DFT results

CaCoN3 (C2/m) was studied in r2SCAN, where its highest lattice vibrational frequency equals 1968 cm-1, its average phonon frequency equals 429 cm-1, its Debye temperature from the mean lattice vibrational frequency equals 823 K, its width of the widest forbidden frequency range between phonon bands equals 1086 cm-1, its ZPE equals 79.7 meV/atom and its constant-volume specific heat capacity at 298 K equals 0.656 kJ/(kg K).
Within r²SCAN+U+rVV10, trigonal manganese tin iodide MnSn2I6 (P-31m) is found to have a highest lattice vibrational frequency of 166 cm-1, a highest long-wavelength LO phonon frequency ωLO of 162 cm-1, an average phonon frequency of 78 cm-1, a Debye temperature from the mean lattice vibrational frequency of 149 K, a width of the widest forbidden frequency range between phonon bands of 0 cm-1 and a ZPE of 14.4 meV/atom.